{"formula": "CeRh3B2", "sg": "P6/mmm", "case": "neutral Ce vacancy, 36-atom cell, from the pure elements", "xc": "OFR2", "remark": "doubtful: it includes the strain energy of another functional's geometry", "defect formation enthalpy ΔHf [eV]": 3.16}
{"formula": "indium disilicate (In2Si2O7)", "sg": "C2/m", "case": "Nb_In center, substitution level 1/6", "xc": "DD-RSH-CAM", "computed width of the largest electronic gap close to EF [eV]": 3.806, "computed ε(lowest unoccupied) − ε(highest occupied) [eV]": 2.466, "total spin moment per cell [μ_B]": 2, "largest on-site spin moment [μ_B]": 1.584}
{"formula": "Cl4Hg2K2O3S", "sg": "P21/m", "case": "In_Hg center (next to 2 Cl), substitution level 1/4", "xc": "DFT (r2SCAN)", "substitution energy E_sub [eV]": -0.53}
{"formula": "AlCuIn4O8", "sg": "F-43m", "case": "Cu_In^{×} center, 28-atom supercell, elemental reference states", "xc": "MACE-MPA-0 (machine-learned potential)", "defect formation enthalpy ΔHf [eV]": 1.50}